First-principles data

| compound | symmetry | system | theory | remark | result |
|---|---|---|---|---|---|
| transition state of the gas-phase oxygen transfer CrO2Cl2 + CO → CrOCl2 + CO2 | - | on the S = 0 spin surface | ωB97X-D3(BJ) | spin-contaminated | Cr-O distance (breaking bond) 1.65 Å; Cr-O Mayer bond order (breaking bond) 1.27; C-O distance (forming bond) 1.81 Å; C-O Mayer bond order (forming bond) 0.43 |
| atomic H adsorbed on Co(0001), with a full layer of H in fcc hollows | - | coverage of 1.19 nm⁻² | r2SCAN+rVV10 | - | shortest bond from adsorbate H to surface Co 1.72 Å |
| Si(100)-(2×1), with one Cl on each dimer atom | - | reaction Cl* + GeH4 → H* + GeH3Cl, 1.18 nm² cell | r2SCAN+rVV10 | - | length of the new H-Si bond in the product 1.49 Å |
| 4H-CSi | - | tin-vacancy pair (Sn(Si)–Vac(Si)), at the lowest point of the migration energy curve | DFT-PBEsol | a rival form or path lies close; the supercell may bias an open shell's anisotropy; not checked against measurements | lowest principal value of the elastic dipole (positive if it expands the crystal) (charge 0) -16.6 eV; middle principal value of the elastic dipole (positive if it expands the crystal) (charge 0) 0.3 eV; highest principal value of the elastic dipole (positive if it expands the crystal) (charge 0) 10.5 eV |
| free-standing 1T-SnS2 monolayer with B at the Sn site | - | - | r2SCAN+rVV10 with spin–orbit coupling | one charge is never the lowest in HSE06 (negative U); such values missed their lab check | transition level above valence band (+1/0) 1.37 eV; transition level below conduction band (+1/0) 0.58 eV; transition level relative to the vacuum level (+1/0) -5.74 eV; transition level above valence band (0/-1) 1.17 eV; transition level below conduction band (0/-1) 0.79 eV; transition level relative to the vacuum level (0/-1) -5.94 eV |
| Ru(0001) slab with adsorbed cyclo[C(C(C)2)CHCHC(CH2)CHCH] | - | - | RPBE//rev-vdW-DF2 | the same calculation in rev-vdW-DF2 missed its lab check | formation energy (against CH4(g) and H2(g)) 12.87 eV |
| amorphous SiO2 with 4.1×10¹⁴ OH/cm² | - | tricarbonyl(trimethylenemethane)ruthenium adsorbed on a full inhibitor layer of butanoic acid (bound by nPrCOOH + OH* → C4H7O2* + H2O; 3.4 per nm²), in-plane cell area 1.45 nm² | r2SCAN+rVV10 | not checked against measurements; one patch of a glass that a learned potential made; the slab has a lower form | molecular adsorption energy (negative if bound) -0.70 eV |
| rutile SnO2 | P42/mnm | Ru on Sn's site, in its lowest form at each charge | DFT-HSE06 | the supercell may bias an open shell's anisotropy; not checked against measurements | change in formation energy at a hydrostatic volume change of -1.5% (charge +1, Fermi level at the valence band top) -105 meV; change in formation energy at a hydrostatic volume change of +1.5% (charge +1, Fermi level at the valence band top) 99 meV; change in formation energy at -2% biaxial strain in the (001) plane (charge +1, Fermi level at the valence band top) -174 meV; change in formation energy at +2% biaxial strain in the (001) plane (charge +1, Fermi level at the valence band top) 125 meV; change in formation energy at -1% strain under uniaxial stress along [100] (charge +1, Fermi level at the valence band top) -19 meV; change in formation energy at +1% strain under uniaxial stress along [100] (charge +1, Fermi level at the valence band top) 13 meV |
| adsorbate layer of CH on NiSi2(111) with Si termination | - | slab cell with a surface area of 1.15 nm² | optB88-vdW//rev-vdW-DF2 | not checked against measurements; the surface itself rearranges | mean formation energy per adsorbate (5.2 per nm², against CH4(g) and H2(g)) 1.55 eV; mean formation energy per adsorbate (9.5 per nm², against CH4(g) and H2(g)) 1.59 eV; mean formation energy per adsorbate (10.4 per nm², against CH4(g) and H2(g)) 1.69 eV |
| the gas-phase reaction ScCp2Br → ScCp2 + Br | - | - | CCSD(T)//PBE0-D3(BJ) | not checked against measurements | bond dissociation enthalpy at 298 K 437.4 kJ/mol |
| NTi | Fm-3m, #225 | under (110)[001] shear, all other stress components relaxed | DFT-r2SCAN | - | true shear stress (at 21% shear strain) 38.8 GPa; true shear stress (at 24.5% shear strain) 45.3 GPa; true shear stress (at 28% shear strain) 51.4 GPa |
| amorphous TiSi2O6 network | - | one H2 molecule | r2SCAN+rVV10 | not checked against measurements; a learned potential made the glass | barrier to permeation (highest point of the easiest path through the glass, relative to the free gas, median over 5 cells) 0.34 eV; barrier to permeation with zero-point energy (highest point of the easiest path through the glass, relative to the free gas, median over 5 cells) 0.46 eV |